First-principles data

crystal; space group; system; theory; remark; result
C2H6/hydroxylated wz-ZnO(0001) with a bridging OH coverage of 5.6 nm⁻²; -; adsorbed without dissociation, 0.92/nm²; RPBE-D3//r2SCAN+rVV10; "not checked against measurements; the slab has an unscreened polarization field"; adsorbate binding energy Eb (more negative = stronger binding) -0.39 eV
the reaction CF3C(O)2CHC(CF3)O* → CHC(CF3)O* + CF3C(O)O* on Rh(100); -; -; optB88-vdW//rev-vdW-DF2; the same calculation in rev-vdW-DF2 missed its lab check; barrier height from the adsorbed reactant to the transition state 0.59 eV
post-reactive complex for MoOF4 + Al(C2H5)3 → MoO(C2H5)F3 + Al(C2H5)2F (ligand exchange, gas phase); -; S = 0; ωB97M-V//ωB97X-D3(BJ); not checked against measurements; H(298 K) − ΣH(free reactants, 298 K) -213.6 kJ/mol
selenium vacancy with an added oxygen atom near the interface of amorphous Al2O3 on monolayer WSe2; -; 1.6 Å from interface 1, on the WSe2 monolayer side; HSE06+D3(BJ); "one site in one model; shallow levels aren't counted; includes a wider rearrangement of the stack"; "thermodynamically stable charge state for a Fermi energy at the VBM of single-layer WSe2 0.00 e; thermodynamically stable charge state q at EF = Ec of monolayer WSe2 -2 e"
amorphous In-Ga-Zn-O (In:Ga:Zn = 1:4:1); -; Ga atom (bonded to 4 O at 1.83 to 1.87 Å) (the lower in coupling of 2 such), sample 8, generated by quenching, no defect introduced; r²SCAN; "such values missed their lab check; a learned potential made the glass"; "nuclear quadrupole coupling constant C_Q of ⁷¹Ga -13.4 MHz; EFG asymmetry parameter η 0.36"
Ga-Zn-O in the amorphous phase (Ga:Zn at. ratio 1:2); -; O atom (bonded to 2 Ga and 2 Zn at 1.84 to 2.11 Å), sample 5, generated by quenching, no defect introduced; HSE06 on r2SCAN geometries; "such values missed their lab check; a learned potential made the glass"; ¹⁷O C_Q 2.12 MHz
OH-terminated m-HfO2(-111) (terminal OH: 2.3 nm⁻², bridging OH: 2.3 nm⁻²); -; Hf atom (bonded to 12 C) of intact adsorbed HfCp2Me2, adsorption density 0.76 nm⁻²; HSE06 ΔSCF on r2SCAN+rVV10 geometries; "its lab check passed, but had no case like this; less sure for a transition metal in a compound"; EB(Hf 4f7/2) − EB(substrate Hf 4f7/2) -0.46 eV
HNMe2 adsorbed on GaN(0001), with three Cl for every four top Ga atoms; -; adsorbed without dissociation, 0.95/nm²; r2SCAN+rVV10; the slab has an unscreened polarization field; shortest nonbonded H···Cl distance between adsorbate H and surface Cl 2.75 Å
encounter complex of the gas-phase oxidative addition Ir(Me-amd)(CO) + SiH2Cl2 -> IrH(Me-amd)(SiHCl2)(CO); -; "singlet; Me-amd: N,N'-dimethylacetamidinate"; PW6B95-D3(BJ)//ωB97X-D3(BJ); not checked against measurements; H(298 K) − ΣH(free reactants, 298 K) -29.4 kJ/mol
OH-terminated α-cristobalite SiO2(101) with 4.9 single Si-OH groups per nm²; -; band of the umbrella of CH3 bonded to O (2 modes per cell) at the reacting site after the step O-Hf(OMe)3* + H2S → O-Hf(OMe)2(SH)* + MeOH (earlier: Hf(OMe)4 monomer binds at O-H and loses OMe as MeOH), in-plane cell area of 1.6 nm²; rev-vdW-DF2; "not checked against measurements; the product may have lower forms"; surface-normal component of the infrared intensity per cell 0.3 km/mol
shorted MIM capacitor with a wurtzite AlN(0001) dielectric and Pt(111) electrodes; -; 8 cation planes thick, fcc Pt strained to fit the film, single domain, with 1/3 O added for each outermost cation at its top interface, polarized away from the top interface, planes counted from the interface that the polarization points away from; r2SCAN+rVV10; "not checked against measurements; an electrode reconstructed; an interface reacted"; "g(EF) for cation layer 7 0.0027 per eV per cation; g(EF) for cation layer 8 0.0048 per eV per cation"
Si(SiH3)3–Cl + HF reaction in water (Si–Cl cleavage, cluster model of Si following a halogen etch); -; microsolvated with 1 extra H2O, 1 mol·L⁻¹ etchant, associative (via adduct); B3LYP-D4/C-PCM; this method missed its lab check; Gibbs free energy rise ΔG (25 °C, between the two barrier-defining points of ωB97M-V) 59.9 kJ/mol
HfSi2 (hafnium disilicide); No. 63; freestanding 2.43 nm thick membrane with (010) surface orientation, made, 16-atomic-layer slab, both surfaces Si-terminated, unrelaxed spacing of 2.10 Å to the subsurface Hf layer, T = 300 K, transport along [100]; r²SCAN; not checked against measurements; "ballistic conductance per unit width for a Fermi level shift of -0.2 eV 14.3 G₀/nm; ballistic conductance per unit width for a Fermi level shift of -0.1 eV 13.7 G₀/nm; ballistic conductance per unit width for a Fermi level shift of +0.1 eV 12.1 G₀/nm; ballistic conductance per unit width for a Fermi level shift of +0.2 eV 12.3 G₀/nm"
InGaZnO4 (IGZO); -; O PKA, layered Ga/Zn-ordered phase, b < a < c, coordinated to 2 Ga + 2 Zn, 182 atoms, T = 0 K, direction [-0.03 -1 -0.16] at 44° to the closest bond, passing 0.7 Å from the Ga atom 3.9 Å along the path, one run at 17.2 eV recoil; r2SCAN molecular dynamics; may be off, as a trajectory didn't conserve energy well; "recoil atom displacement after 3.12 fs 0.44 Å; recoil atom displacement after 3.91 fs 0.55 Å; recoil atom displacement after 5.5 fs 0.76 Å; recoil atom displacement after 8.9 fs 1.15 Å; recoil atom displacement after 12.78 fs 1.54 Å; recoil atom displacement after 19.33 fs 2.09 Å"
NbAl3 (niobium trialuminide); No. 139; migration of the nitrogen interstitial, rate-limiting transition state for 3D diffusion, N with 3 Al and 1 Nb neighbors; r²SCAN; -; "lower N vibrational frequency ħω normal to the jump path in a rigid host lattice 47 meV; upper local-mode energy ħω_⊥ of nitrogen transverse to the path (frozen host) 95 meV"
bare tantalum (110) substrate; -; "band of the bend of CH bonded to two C and Ru (mixed with the C-C stretch of CH bonded to two C and Ru; the 4th highest in wavenumber of 6 such; 2 modes per cell) at the reacting site after the step RuCp2 → Ru(C5H5)* + C5H5*, in-plane cell area of 1.2 nm²"; GGA-PBEsol; "such values missed their lab check in r2SCAN+rVV10; the product may have lower forms"; ω_harm (intensity-weighted mean) 989 cm⁻¹